{"formula": "T-phase (P42/nmc) HfO2 (001) film with 6 layers of metal ions and vacuum on both sides", "case": "indexed on a 3.6 × 3.6 × 5.2 Å cell, with 3 H2O taken up on each face per 25 Å² cell", "xc": "r2SCAN+rVV10", "remark": "not checked against measurements; the film left that phase as it relaxed, and what it became depends on the search; some molecules are loosely bound and turn easily; sensitive to the arrangement of H", "cation interlayer relaxation Δd_1,2 vs. bulk (counted from the higher-E_vac surface) [%]": 3.5, "cation interlayer relaxation Δd_2,3 vs. bulk (counted from the higher-E_vac surface) [%]": 2.9, "cation interlayer relaxation Δd_3,4 vs. bulk (counted from the higher-E_vac surface) [%]": 2.9, "cation interlayer relaxation Δd_4,5 vs. bulk (counted from the higher-E_vac surface) [%]": 2.9, "cation interlayer relaxation Δd_5,6 vs. bulk (counted from the higher-E_vac surface) [%]": 3.4}